DFT results

When a free-standing (112) slab of tetragonal (P42/nmc) Hf₀.₅Zr₀.₅O₂ with 8 cation layers (indexed on a 3.6 × 3.6 × 5.2 Å cell, Hf and Zr in alternate planes, with 1 × (3 O replaced by 2 N) on each face per 37 Å² cell) is calculated with r²SCAN+rVV10 (remark: not checked against measurements; it may have no barrier to the lower form; only metastable), the effective coordination number in cation layer 1 (counted from the face with the higher vacuum level) is 4.8, the effective coordination number in cation layer 2 (counted from the face with the higher vacuum level) is 6.4, the effective coordination number in cation layer 3 (counted from the face with the higher vacuum level) is 6.7, the effective coordination number in cation layer 4 (counted from the face with the higher vacuum level) is 6.2, the effective coordination number in cation layer 5 (counted from the face with the higher vacuum level) is 6.2 and the effective coordination number in cation layer 6 (counted from the face with the higher vacuum level) is 6.9. When an isolated slab with 5 metal-atom layers built from bulk antipolar Pbca HfO₂ in the (201) orientation (clean slab, indexed to a 10.0 × 5.2 × 5.0 Å bulk cell) is calculated with r²SCAN+rVV10 (remark: not checked against measurements; it may have no barrier to the lower form; only metastable), the effective coordination number in cation layer 1 (counted from the face with the higher vacuum level) is 5.3, the effective coordination number in cation layer 2 (counted from the face with the higher vacuum level) is 6.4, the effective coordination number in cation layer 3 (counted from the face with the higher vacuum level) is 6.8, the effective coordination number in cation layer 4 (counted from the face with the higher vacuum level) is 6.5 and the effective coordination number in cation layer 5 (counted from the face with the higher vacuum level) is 4.9. When a free-standing (011) film of 8 cation layers cut from monoclinic (P21/c) ZrO2 (with 1 × (O added as a peroxide) on each face per 38 Å² cell) is calculated with r²SCAN+rVV10 (remark: not checked against measurements), the effective coordination number in cation layer 1 (counted from the surface, mean of both faces) is 5.9, the effective coordination number in cation layer 2 (counted from the surface, mean of both faces) is 6.3, the effective coordination number in cation layer 3 (counted from the surface, mean of both faces) is 6.8 and the effective coordination number in cation layer 4 (counted from the surface, mean of both faces) is 6.7. We ran r²SCAN+rVV10 on an unsupported w-ZnO(112̄0) film (P6_3mc, 6 cation layers) (uncovered surfaces) (remark: not checked against measurements) and found that its effective coordination number in cation layer 1 (counted from the surface, mean of both faces) is 3.0, its effective coordination number in cation layer 2 (counted from the surface, mean of both faces) is 4.0 and its effective coordination number in cation layer 3 (counted from the surface, mean of both faces) is 4.0. We ran r²SCAN+rVV10 on a free-standing (0001) film of 8 cation layers cut from layered hexagonal (P63/mmc) AlN (indexed on a 3.3 × 3.3 × 4.1 Å cell, bare) (remark: not checked against measurements) and found that its effective coordination number in cation layer 1 (counted from the surface, mean of both faces) is 3.9, its effective coordination number in cation layer 2 (counted from the surface, mean of both faces) is 4.6, its effective coordination number in cation layer 3 (counted from the surface, mean of both faces) is 4.7 and its effective coordination number in cation layer 4 (counted from the surface, mean of both faces) is 4.7. We ran r²SCAN+rVV10 on a freestanding Al₂O₃ thin film with (100) surfaces and 5 cation layers derived from the bulk θ structure (C2/m) (clean slab, indexed to a 11.8 × 2.9 × 5.6 Å bulk cell) (remark: not checked against measurements) and found that its effective coordination number in cation layer 1 (counted from the face with the higher vacuum level) is 4.2, its effective coordination number in cation layer 2 (counted from the face with the higher vacuum level) is 4.8, its effective coordination number in cation layer 3 (counted from the face with the higher vacuum level) is 4.9, its effective coordination number in cation layer 4 (counted from the face with the higher vacuum level) is 4.9 and its effective coordination number in cation layer 5 (counted from the face with the higher vacuum level) is 4.5. When a free-standing (100)-oriented anatase TiO₂ film (I41/amd, 8 cation layers thick) (2×1 slab, coverage of 7 HF per 72 Å² on each face) is calculated with r²SCAN+rVV10 (remark: not checked against measurements), the effective coordination number in cation layer 1 (counted from the surface, mean of both faces) is 5.6, the effective coordination number in cation layer 2 (counted from the surface, mean of both faces) is 5.9, the effective coordination number in cation layer 3 (counted from the surface, mean of both faces) is 5.9 and the effective coordination number in cation layer 4 (counted from the surface, mean of both faces) is 6.0. When the 3-cation-layer CeO₂(100) slab (fluorite, Fm-3m) in vacuum (uncovered surfaces) is calculated with r²SCAN+rVV10 (remark: not checked against measurements), the effective coordination number in cation layer 1 (counted from the surface, mean of both faces) is 5.1 and the effective coordination number in cation layer 2 (counted from the surface, mean of both faces) is 6.7.